1. anticotunnite Mg2Ge, +1.6% equibiaxial strain in (001): r²SCAN longest Ge–X distance (X = first-shell neighbor) 3.126 Å, strain component in the direction normal to (001) -0.682 %